RPBE//rev-vdW-DF2 gives the reaction AlH3(N(CH3)3)* → AlH2(N(CH3)3)* + H* on Rh(111) precovered with 6.0 Cl per nm² (slab cell with a surface area of 1.01 nm²) (remark: the saddle has no imaginary mode on a rigid slab; the saddle is mainly another motion than the bond's breaking) a transition-state energy relative to the gas-phase reactant of -2.05 eV and a change in transition-state energy from the clean surface, with both energies relative to the gas of 0.73 eV.
RPBE on rescaled r2SCAN geometries gives an unsupported (111) film with a thickness of 0.71 nm, made of cubic Ag (Fm-3m, #225) (3-atomic-layer slab, ordered F adsorption on the top side at a coverage of 6.9 × 10¹⁴ atoms/cm², conduction along [10-1] at 300 K) (remark: not checked against measurements) a Sharvin conductance per width GSh/W at a Fermi-level offset of -0.2 eV of 5.38 G₀/nm, a Sharvin conductance per width GSh/W at a Fermi-level offset of -0.1 eV of 5.35 G₀/nm, a Sharvin conductance per width GSh/W at a Fermi-level offset of +0.1 eV of 5.39 G₀/nm and a Sharvin conductance per width GSh/W at a Fermi-level offset of +0.2 eV of 5.47 G₀/nm.
r2SCAN+rVV10 gives the etch step (*O)SiF3 + CF4(g) → *OCF3 + SiF4(g) (CF4 breaking the last Si-O back bond; once the site has reacted with 1 HF) on (0001) face of alpha-quartz SiO2 bearing 9.7 fluorine atoms per square nanometer (A_cell = 1.44 nm²) (remark: so low a frequency is only rough) a ν_imag(TS) (lower bound) of 178 1/cm.
ωB97M-V//ωB97X-D3(BJ) gives the gas-phase conversion of SiH2ClNH2 to SiH2(NH2)2 via protonolysis by NH3 with release of HCl a κ_Eck at 100 °C for the highest-lying TS of 1, a κ_Eck at 200 °C for the highest-lying TS of 1, a κ_Eck at 300 °C for the highest-lying TS of 1 and a κ_Eck at 400 °C for the highest-lying TS of 1.
LAK on r2SCAN geometries predicts that an O atom (bonded to 3 In; 3.31 Å from the defect) at an O vacancy holding one H (charge -1; as H on metal; the missing O was bonded to 2 In and 2 Ga; nearest metals Ga at 1.8 Å, In at 2.4 Å, Ga at 2.5 Å, In at 3.1 Å and In at 3.3 Å) in amorphous indium gallium zinc oxide with an atomic ratio of In:Ga:Zn = 2:3:1 (remark: such values missed their lab check; a learned potential made the glass; it may ionize in a larger cell; metals trap two of the electrons, and in HSE06 such forms are almost never as stable as charge +1) has an electric quadrupole coupling constant C_Q of the O-17 nucleus of 5.47 MHz.
transition-state theory on rev-vdW-DF2 with r2SCAN+rVV10's prefactor gives an isolated P adatom on single-layer MoTe2 (remark: the same calculation in r2SCAN+rVV10 missed its lab check on barriers) a per-path rate constant for hopping in the lowest-barrier direction at 25 °C of 8.9e+08 s⁻¹, a per-path rate constant for hopping in the lowest-barrier direction at 100 °C of 3.5e+09 s⁻¹, a per-path rate constant for hopping in the lowest-barrier direction at 250 °C of 1.7e+10 s⁻¹ and a per-path rate constant for hopping in the lowest-barrier direction at 400 °C of 4.1e+10 s⁻¹.
LAK on r2SCAN geometries predicts that a Ga atom (with a share of the trapped electrons; neighbours O at 1.89, 1.90 and 1.90 Å; nearest metal Zn at 2.65 Å; 2.68 Å from the defect) at interstitial H (charge -1; as a hydroxyl; nearest metals In at 2.6 Å, In at 2.6 Å, Ga at 2.7 Å, In at 2.7 Å and Ga at 3.0 Å) in amorphous indium gallium zinc oxide with an atomic ratio of In:Ga:Zn = 3:2:1 (remark: such values missed their lab check; a learned potential made the glass; it may ionize in a larger cell; metals trap two of the electrons, and in HSE06 such forms are almost never as stable as charge +1) has a C_Q(⁷¹Ga) of -10.1 MHz and an asymmetry parameter of the nuclear quadrupole interaction of 0.10.
PBE0-D3(BJ) on r2SCAN+rVV10 geometries predicts that the reaction Si-O + NH3 → Si-NH2 + H-O of one molecule with one Si-O bond in amorphous ZrSiO4 (lowest found in a search over such bonds) (remark: the same calculation in r2SCAN+rVV10 missed its lab check on reaction energies; a learned potential made the glass; the search is unsure in glasses with a metal) has a ΔE_rxn (vs. free molecule + empty glass, negative = favourable) of -0.97 eV.
binary-encounter-Bethe (BEB) theory on G0W0 levels//ωB97X-D3(BJ) predicts that gaseous GaCl2(dmae) (name: dichloro(2-dimethylaminoethoxo)gallium) (remark: not checked against measurements) has a total electron-impact ionization cross section at 100 eV of 23.5 Å², a total electron-impact ionization cross section at 200 eV of 19.1 Å², a total electron-impact ionization cross section at 500 eV of 11.5 Å² and a total electron-impact ionization cross section at 1000 eV of 7.12 Å².
r2SCAN with a full core hole gives an O atom (neighbours Ga at 1.87 Å (which has 4 O), Ga at 1.88 Å (4 O), In at 2.20 Å (5 O)) in reduced-density amorphous InGaZnO4 (ρ = 5.24 g cm⁻³) (sample 8, generated by quenching, no defect introduced, smeared by 1 eV, energy axis anchored to the peak position measured for ZnO) (remark: such values missed their lab check; a learned potential made the glass) an O K-edge absorption threshold (taken at a cross-section of 0.25 Mb) of 532.19 eV, a centroid energy of the O K-edge absorption spectrum between 528 and 548 eV of 538.42 eV, a position of the 1st of 3 absorption peaks at the O K edge of 534.9 eV, an O K-edge XAS peak position (peak 2 of 3) of 538.2 eV and an O K-edge photoabsorption peak location (no. 3 of 3) of 546.4 eV.
RPBE//r2SCAN+rVV10 gives the reaction O-H* + SnCl4 → O-SnCl3* + HCl (first ligand exchange) on hydroxylated α-Al2O3(0001) (15.3 bridging OH nm⁻²) (A_cell = 1.37 nm²) (remark: r2SCAN+rVV10 missed its lab check on barriers) an Ea (from the adsorbed state) of 0.62 eV, an E(TS) − E(separated reactants) of 1.11 eV, a reverse barrier from the adsorbed products of 0.48 eV and an overall ΔE‡ including the desorption step (greatest rise from any state to any that follows it) of 1.11 eV.
r2SCAN+rVV10 gives octafluorocyclobutane adsorbed on bare Cu(100) (coverage 0.99 per nm², intact) a surface preparation energy (distortion to the adsorption geometry) of 0.00 eV, an adsorbate strain energy (distortion/interaction analysis) of 0.01 eV, an adsorbate-surface interaction energy E_int at the adsorbed geometry of -0.41 eV and a nonlocal dispersion contribution to the adsorption energy of -0.31 eV.
HSE06 gives the O–F complex (O_N–F_O) in sinoite (Si2N2O) (charge +1, spin 1/2, about C1 symmetry, nucleus: O with 3 Si at 1.72 to 1.86 Å, part of the defect, 1.86 Å from the atom with the most spin) (remark: this charge is never the stable one) an oxygen-17 hyperfine interaction tensor eigenvalue closest to zero of -150 MHz, a ¹⁷O A-tensor eigenvalue of intermediate magnitude of -151 MHz, a principal component of A(¹⁷O) with the largest absolute value of -191 MHz and a core-polarization contribution to the ¹⁷O isotropic hyperfine coupling constant of 8.13 MHz.
HSE06 predicts that Zn-site Ta (Ta_Zn) in zinc-blende ZnS has a most positive stable charge of 3 e and a lowest stable charge state of 0.00 e.
RPBE//r2SCAN+rVV10 gives the etch step H2O2(g) → H2O (near the surface, with no covalent bond to it) + O (on a further Si and a further Si), with the surface's Si-Si parted (the first reaction of H2O2 near the Si-Ge back bond of (*Ge)2(*GeH)SiH) on hydrogen-passivated Si0.5Ge0.5(100)-2×1 surface with a single H bonded to every dimer atom (near the site: one Ge that starts bonded to Si at 2.39, Si at 2.40, Si at 2.44 and Ge at 2.45 Å, 1.22 nm² cell) (remark: r2SCAN+rVV10 missed its lab check on barriers; another bond may react more easily; one random arrangement of the alloy) an energy barrier from the adsorbed reactants to the transition state of 0.82 eV, a ΔE‡ measured from the separated reactants of 0.95 eV, an energy barrier for the reverse reaction of 4.94 eV and an overall reaction barrier, taken as the greatest climb from any state to one after it of 0.95 eV.
ωB97X-D3(BJ) predicts that the BBr3 + H2O2 → BBr2OOH + HBr TS (protolysis, gas phase) (singlet PES) has a distance between the H and Br atoms of the bond being made of 1.64 Å and a Mayer bond order of the developing hydrogen–bromine bond of 0.58.
PBEsol predicts that a free-standing 2.11 nm diameter [100] nanowire of CoAl (Pm-3m) (88 atoms per repeat, as Al44Co44, 300 K, current along the wire, by projection on atomic spheres) (remark: another spin state competes) has a G_undercoordinated/G_total (ballistic) of 60.0 %.
HSE06 gives an O vacancy near the interface of amorphous La2O3 on amorphous SiO2 (4.1 Å into the amorphous La2O3 from interface 1, at a site bonded to 4 La) (remark: one site in one model; this method missed its lab check) an isotropic hyperfine coupling constant A_iso of the 139La nucleus with the most spin density, charge state +1 of 387.5 MHz.
PBEsol gives disorder due to antisite defects in orthorhombic Al2Ti (Cmmm, #65) (LRO parameter η = 0.74 (η = 1 perfectly ordered, η = 0 random), spins initialized parallel) (remark: relaxed without spin) an rms displacement u_rms of atoms from their lattice sites of 0.08 Å and a largest eigenvalue of the strain tensor relative to the volume-matched perfect crystal, in any cell, accurate to within 2 points of 0.9 %.
optB88-vdW//rev-vdW-DF2 predicts that the decomposition of chemisorbed or physisorbed CCHNH2 to surface-bound CCHNH and H on Co/Si-terminated CoSi2(110) (remark: the same calculation in rev-vdW-DF2 missed its lab check) has an activation barrier relative to the adsorbed reactant of 1.12 eV.
r2SCAN gives Sb at the Σ5 (210)[001] symmetric tilt grain boundary in bcc Mo (one solute atom per 0.89 nm²) (remark: only its sign was checked against measurements) a Rice-Wang change in cleavage work per impurity atom (negative when embrittling), impurity left in place on cleavage of -1.93 eV and a ΔW_sep (solute at its as-cleaved surface site) of -0.35 J m-2.
r2SCAN ΔSCF gives the P–Al complex (P_Si–Al_Si) in 4H-SiC (4H polytype, charge 0, on the Si site with 4 C at 1.88 to 1.89 Å, atom: C with 1 P at 1.77 Å, 2 Si at 1.88 to 1.89 Å and 1 Al at 2.01 Å, 1.8 Å from the defect) (remark: such values missed their lab check) a C 1s core-level shift relative to the same site in the perfect crystal of 0.15 eV, a ΔEB(C 1s) relative to the perfect-crystal C site average of 0.12 eV, an initial-state component of the carbon 1s XPS chemical shift, referenced to the same crystallographic site in the defect-free host of 0.16 eV and a final-state contribution to the C 1s core-level shift relative to the same site in the perfect crystal of -0.01 eV.
HSE06 ΔSCF on r2SCAN+rVV10 geometries gives an N atom (in C12H33HfN4; bonded to 2 C and Hf; N-C 1.45 to 1.46 Å, N-Hf 2.07 Å; one of 2 alike) of reacted Hf(NEtMe)4 (turned into C12H33HfN4 (with H from the slab, on O)) on OH-terminated bixbyite In2O3(111) with a bridging OH density of 3.4 nm⁻² (adsorbed at a surface density of 0.56 × 10¹⁴ per cm²) (remark: not checked against measurements; other products may be lower) a change in N 1s binding energy from its value for N bonded to 2 C and one Hf in tetrakis(ethylmethylamido)hafnium(IV) vapour of -0.53 eV.
r2SCAN gives a near-interface Ge vacancy in HfO2/Ge(001) (4-fold Ge-coordinated site in Ge, 4.7 Å away from interface 1, where the upper Ge(001) face meets HfO2) (remark: one site in one model; one charge is only metastable; the same calculation in HSE06 missed its lab check) a Fermi energy relative to the Ge VBM at which charge states +2 and +1 are equally stable of -0.51 eV and a Fermi energy relative to the Ge VBM at which charge states +1 and 0 are equally stable of -0.42 eV.
r2SCAN on HSE06 geometries gives the Ta–Sr complex (Ta_Hf–Sr_Hf) in HfZrO4 (Pc, #7) (polar orthorhombic phase, Hf and Zr in alternate (001) planes, charge 0, spin 1/2, about C1 symmetry, nucleus: Zr with 7 O at 2.03 to 2.29 Å, 4.01 Å from the atom with the most spin) (remark: this charge is never the stable one) a ⁹¹Zr quadrupole coupling constant CQ of 22.6 MHz and a site spin magnetisation (Voronoi-cell integration) of 0.008 electrons.
r2SCAN predicts that an O atom (bonded to 3 In and 1 Ga; to 2 In and 1 Ga without the defect; 2.56 Å from the defect) at an O vacancy holding two H (charge +2; as one H on metal and a hydroxyl; the missing O was bonded to 3 In and 1 Ga; nearest metals Ga at 2.0 Å, In at 2.1 Å, In at 2.2 Å, In at 2.4 Å and In at 3.6 Å) in amorphous In-Ga mixed oxide with a molar In-to-Ga ratio of 3:1 (remark: such values missed their lab check; a learned potential made the glass) has an electric quadrupole coupling constant C_Q of the O-17 nucleus of 2.95 MHz and an asymmetry parameter of the nuclear quadrupole interaction of 0.66.
r2SCAN predicts that an O atom (bonded to 3 In; 3.41 Å from the defect) at an O vacancy holding one H (charge +1; as H on metal; the missing O was bonded to 1 In and 2 Ga; nearest metals Ga at 1.9 Å, Ga at 1.9 Å, In at 2.4 Å, In at 3.4 Å and Ga at 3.5 Å) in amorphous In-Ga mixed oxide with a molar In-to-Ga ratio of 1:1 (remark: not checked against measurements; a learned potential made the glass; without the cell's charged background, about 0.2 eV higher per unit of positive charge; with the core hole its sign may differ) has an initial-state contribution to the O 1s binding energy shift from the average over O atoms in the defect-free film of -0.02 eV and a ΔEB(O 1s, initial state) with respect to the same site in the defect-free cell of 0.05 eV.
r2SCAN gives Ru_i in amorphous CaMgSi2O6 (+2 charge state, average over supercells) (remark: a learned potential made the glass) a Bader charge of Ru at the migration saddle point of 1.08 e, a total magnetisation at the diffusion saddle point of 1 Bohr magnetons, a NN distance of Ru (migration transition state, TS) of 2.04 Å and a network deformation energy of the glass in the activated state of the diffusion hop of 3.00 eV.
r2SCAN+rVV10 predicts that the reaction Si-O + H2 → Si-H + H-O of one molecule with one Si-O bond in a-La2Si2O7 (lowest value found among bonds of this type) (remark: barely checked against measurements; a learned potential made the glass; probably about 0.2 eV too low, to judge by coupled cluster on molecules; the search is unsure in glasses with a metal; the attacked bond doesn't fully break) has a relative TS energy ΔETS (w.r.t. the gas-phase reactant and guest-free glass) of 1.20 eV.
r2SCAN predicts that Ti on the Al site at the coincidence interface between RuAl(110) and O-terminated α-quartz SiO2(0001) (most energetically favourable site, 1 impurity atom per 1.26 nm², cell matching 10:6, misorientation 0°, strain on SiO2 1.1%/-1%) (remark: an idealized interface, with no sites tried inside the SiO2; the partner has distorted; may not be fully relaxed; the host has moments that may be an artifact; the interface was relaxed in a higher electronic state) has a closest Ti-O separation at the solute atom of 2.01 Å, a closest Ti-Ru separation at the solute atom of 2.50 Å, a net atomic charge of the Ti solute (Bader) of 1.73 e and a V_Vor(Ti solute) of 13.5 Å3.
rev-vdW-DF2 predicts that the decomposition of chemisorbed or physisorbed Hf(NH3)Cl2 to surface-bound Hf(NH3)Cl and Cl on Hf/N-terminated HfN(100) (remark: this method puts whole depositions too far uphill) has a ΔE_rxn (species adsorbed separately) of 0.88 eV.
HSE06 predicts that interstitial As in Ga3AlP4 (P-43m) (an ordered alloy) (remark: a lower state may be missing; the guest may have taken a host atom's site; this method missed its lab check) has a most positive stable charge of 1 e.